Calculated properties

formula & symmetry & system & method & remark & activation energy for Nb-vacancy-mediated diffusion at equilibrium under Nb-rich conditions, referenced to the most stable site [eV] & equilibrium activation energy Q for diffusion via Nb vacancies in the N-rich limit, measured from its lowest-energy site [eV] \\
\hline
Nb4N3 & I4/mmm & dissolved Zr, rich limits set by the pure elements or spontaneous vacancies, ignoring other compounds & r2SCAN meta-GGA & this method missed its lab check & 5.65 & 4.02 \\